[DFT-r2SCAN] ThK3F7 (Cm): splitting of the top two valence bands = 0.00 eV
[DFT-r2SCAN] Ba3In2As4O16 (P21/c): splitting of the top two valence bands = 0.00 eV
[r²SCAN+rVV10] Ag2BaSiSe2S2 (Fmm2): splitting of the top two valence bands = 1.22 eV
[r²SCAN+rVV10] C8H3ClO3 (P-1): splitting of the top two valence bands = 0.08 eV
[r²SCAN+rVV10] Cd2K2TeSe2 (C2/m): splitting of the top two valence bands = 1.00 eV
[r²SCAN+rVV10] Ac2CeCaP4 (P2/m): splitting of the top two valence bands = 0.00 eV
[r²SCAN+rVV10] C12H22N2O2S2 (P-1): splitting of the top two valence bands = 0.12 eV
[DFT-r2SCAN] TaKF6 (P42/mcm): splitting of the top two valence bands = 0.00 eV
[DFT-r2SCAN] In5Y3O12 (Ia-3d): splitting of the top two valence bands = 0.00 eV
[DFT-r2SCAN] YCuOS (P4/nmm): splitting of the top two valence bands = 0.00 eV
[r²SCAN+rVV10] C3H8NO5P (P21/c): splitting of the top two valence bands = 0.00 eV
[DFT-r2SCAN] LiGaRh4O8 (F-43m): splitting of the top two valence bands = 0.00 eV
[DFT-r2SCAN] Cs3Be2PaO6 (P-3m1): splitting of the top two valence bands = 0.28 eV
[r²SCAN+rVV10] GaKGeSe3 (Cmcm): splitting of the top two valence bands = 0.76 eV
[DFT-r2SCAN] Be2SrAsP (I4mm): splitting of the top two valence bands = 0.00 eV
[DFT-r2SCAN] TiP2O7 (C2/c): splitting of the top two valence bands = 0.00 eV
[r²SCAN+rVV10] KNaYCl5 (C2/c): splitting of the top two valence bands = 0.05 eV
[DFT-r2SCAN] hexagonal chlorapatite Ca5P3O12Cl: splitting of the top two valence bands = 0.00 eV
[r²SCAN+rVV10] K2CaI2Cl2 (I4/mmm): splitting of the top two valence bands = 0.00 eV
[DFT-r2SCAN] Al2BaO4 (Ama2): splitting of the top two valence bands = 0.15 eV
[DFT-r2SCAN] Fr6BaF8 (Fm-3m): splitting of the top two valence bands = 0.00 eV
[DFT-r2SCAN] Bi2CaO4 (C2/c): splitting of the top two valence bands = 0.00 eV
[r²SCAN+rVV10] InMg2CuSe4 (Cm): splitting of the top two valence bands = 0.04 eV
[r²SCAN+rVV10] PrLa2Na3Te6 (C2/m): splitting of the top two valence bands = 0.00 eV
[DFT-r2SCAN] MgZn2S3 (Imm2): splitting of the top two valence bands = 0.00 eV
[DFT-r2SCAN] Li4FeH6 (Im-3m): splitting of the top two valence bands = 0.00 eV
[DFT-r2SCAN] VGaMg2N4 (Pmn21): splitting of the top two valence bands = 0.00 eV
[r²SCAN+rVV10] LuLi3Br6 (C2): splitting of the top two valence bands = 0.00 eV
[DFT-r2SCAN] IrPS (P213): splitting of the top two valence bands = 0.00 eV
[r²SCAN+rVV10] HgP2 (P-3m1): splitting of the top two valence bands = 2.93 eV
[r²SCAN+rVV10] GaNaFr2Cl6 (Fm-3m): splitting of the top two valence bands = 0.00 eV
[DFT-r2SCAN] ZrSrLi2O4 (I-42m): splitting of the top two valence bands = 0.05 eV